{"formula": "wurtzite AlN", "sg": "#186", "case": "complex formed by a Ti-for-Al substitution and a Be-for-Al substitution (Ti_Al–Be_Al), charge -1, spin 1/2, about Cs symmetry, nucleus: Al with 4 N at 1.87 to 1.92 Å, 3.26 Å from the atom with the most spin, mean of 2 alike", "xc": "PBEsol on HSE06 geometries", "remark": "the sign means little, as η is near 1", "²⁷Al nuclear quadrupole coupling constant (NQCC) [MHz]": 3.08}